Computed values

## MnSnAs2 in No. 122
DFT-r2SCAN results
maximum local magnetic moment: 4.12 μB
saturation magnetization: 0.00 T
ferromagnetic stabilization energy relative to the lowest competing magnetic order: -96 meV per magnetic atom

## Li5Mn3Sb4 in No. 121
DFT-r2SCAN results
maximum local magnetic moment: 4.38 μB
saturation magnetization: 0.60 T
abs(P(E_F)): 100 %
ferromagnetic stabilization energy relative to the lowest competing magnetic order: 20 meV per magnetic atom

## RbMn3CrS4 in No. 3
DFT-r2SCAN results
maximum local magnetic moment: 3.90 μB
saturation magnetization: 0.00 T

## Mn3MoO6 in No. 146
DFT-r2SCAN results
maximum local magnetic moment: 3.98 μB
saturation magnetization: 0.00 T
ferromagnetic stabilization energy relative to the lowest competing magnetic order: -50 meV per magnetic atom

## Na2UF6 in No. 12
r2SCAN+U results
remark: the magnetic order is undecided
maximum local magnetic moment: 1.65 μB
saturation magnetization: 0.11 T
ferromagnetic stabilization energy relative to the lowest competing magnetic order: 0.0 meV per magnetic atom

## Y4Co5 in Amm2
DFT-PBE results
maximum local magnetic moment: 1.57 μB
saturation magnetization: 0.25 T
abs(P(E_F)): 32 %
ferromagnetic stabilization energy relative to the lowest competing magnetic order: 71 meV per magnetic atom

## MnCoB in No. 69
DFT-r2SCAN results
maximum local magnetic moment: 2.85 μB
saturation magnetization: 0.80 T
abs(P(E_F)): 52 %
ferromagnetic stabilization energy relative to the lowest competing magnetic order: -25 meV per magnetic atom

## MgNiFeO4 in No. 74
r2SCAN+U results
maximum local magnetic moment: 3.77 μB
saturation magnetization: 0.00 T
ferromagnetic stabilization energy relative to the lowest competing magnetic order: -56 meV per magnetic atom

## Ca4FeO5 in No. 166
r2SCAN+U+rVV10 results
maximum local magnetic moment: 3.53 μB
saturation magnetization: 0.00 T
ferromagnetic stabilization energy relative to the lowest competing magnetic order: -8 meV per magnetic atom

## NiVF6 in No. 148
r2SCAN+rVV10 results
maximum local magnetic moment: 1.71 μB
saturation magnetization: 0.00 T
ferromagnetic stabilization energy relative to the lowest competing magnetic order: -20 meV per magnetic atom

## CoF4 in P21/c
DFT-r2SCAN results
maximum local magnetic moment: 2.16 μB
saturation magnetization: 0.57 T
ferromagnetic stabilization energy relative to the lowest competing magnetic order: 0.0 meV per magnetic atom

## MnPt3O6 in No. 65
r2SCAN+U results
maximum local magnetic moment: 4.29 μB
saturation magnetization: 0.00 T
ferromagnetic stabilization energy relative to the lowest competing magnetic order: -13 meV per magnetic atom